Simulation summary

cubic boron nitride, -1.2% uniaxial strain along [001] by DFT-LDA → computed band gap 4.19 eV [lab value: unstrained BN (cubic, F-43m): band gap = 6.0 eV (uncertainty 0.5 eV, X-ray emission spectra)]
AgTi4SiN2 in P-6m2 by hybrid DFT (HSE06) → C33 316.0 GPa, C44 67.00 GPa, VRH Poisson's ratio 0.283, polycrystalline longitudinal sound velocity 7.087 km s⁻¹, isotropic aggregate V_S 3.898 km s⁻¹, Debye temperature (elastic) 553.5 K